Computed values

## 3-layer WSe$_{2}$ nanosheet with mirror-symmetric AbA–BcB–AbA stacking, planes listed from the bottom, A/B/C for anions, doped via symmetric top and back gates, Fermi-Dirac smearing of 300 K, atomic coordinates frozen
rev-vdW-DF2 with spin-orbit coupling results
remark: not checked against measurements
share of the carriers on layer 1 from the bottom with 3×10¹³ holes per cm²: 0.31
share of the carriers on layer 2 from the bottom with 3×10¹³ holes per cm²: 0.37
share of the carriers on layer 3 from the bottom with 3×10¹³ holes per cm²: 0.31
share of the carriers on layer 1 from the bottom with 1×10¹³ holes per cm²: 0.23
share of the carriers on layer 2 from the bottom with 1×10¹³ holes per cm²: 0.53
share of the carriers on layer 3 from the bottom with 1×10¹³ holes per cm²: 0.23

## a 4-layer stack of BN in Ab Bc Ab Bc stacking, sites lettered from the bottom, anions in capitals, doped by two symmetric gates, carriers at 300 K, atoms held fixed
LDA results
remark: not checked against measurements
share of the carriers on layer 1 from the bottom with 3×10¹³ holes per cm²: 0.46
share of the carriers on layer 2 from the bottom with 3×10¹³ holes per cm²: 0.05
share of the carriers on layer 3 from the bottom with 3×10¹³ holes per cm²: 0.22
share of the carriers on layer 4 from the bottom with 3×10¹³ holes per cm²: 0.27
share of the carriers on layer 1 from the bottom with 1×10¹³ holes per cm²: 0.49
share of the carriers on layer 2 from the bottom with 1×10¹³ holes per cm²: 0.07

## 3L MoSe$_{2}$ (AbA CaC AbA), planes listed from the bottom, A/B/C for anions, doped via symmetric top and back gates, Fermi-Dirac smearing of 300 K, atomic coordinates frozen
LDA results
remark: not checked against measurements
share of the carriers on layer 1 from the bottom with 3×10¹³ holes per cm²: 0.24
share of the carriers on layer 2 from the bottom with 3×10¹³ holes per cm²: 0.53
share of the carriers on layer 3 from the bottom with 3×10¹³ holes per cm²: 0.24
share of the carriers on layer 1 from the bottom with 1×10¹³ holes per cm²: 0.22
share of the carriers on layer 2 from the bottom with 1×10¹³ holes per cm²: 0.56
share of the carriers on layer 3 from the bottom with 1×10¹³ holes per cm²: 0.22

## 3-layer stack of H-MoTe2 in AbA BcB CaC stacking, planes listed from the bottom, A/B/C for anions, doped via symmetric top and back gates, Fermi-Dirac smearing of 300 K, atomic coordinates frozen
r²SCAN+rVV10 results
remark: not checked against measurements
share of the carriers on layer 1 from the bottom with 3×10¹³ holes per cm²: 0.26
share of the carriers on layer 2 from the bottom with 3×10¹³ holes per cm²: 0.30
share of the carriers on layer 3 from the bottom with 3×10¹³ holes per cm²: 0.45
share of the carriers on layer 1 from the bottom with 1×10¹³ holes per cm²: 0.14
share of the carriers on layer 2 from the bottom with 1×10¹³ holes per cm²: 0.39
share of the carriers on layer 3 from the bottom with 1×10¹³ holes per cm²: 0.48

## 4-layer stack of InSe in AbbA BccB AbbA BccB stacking, planes listed from the bottom, A/B/C for anions, doped via symmetric top and back gates, Fermi-Dirac smearing of 300 K, atomic coordinates frozen
LDA results
remark: not checked against measurements
share of the carriers on layer 1 from the bottom with 3×10¹³ holes per cm²: 0.18
share of the carriers on layer 2 from the bottom with 3×10¹³ holes per cm²: 0.31
share of the carriers on layer 3 from the bottom with 3×10¹³ holes per cm²: 0.32
share of the carriers on layer 4 from the bottom with 3×10¹³ holes per cm²: 0.19
share of the carriers on layer 1 from the bottom with 1×10¹³ holes per cm²: 0.16
share of the carriers on layer 2 from the bottom with 1×10¹³ holes per cm²: 0.33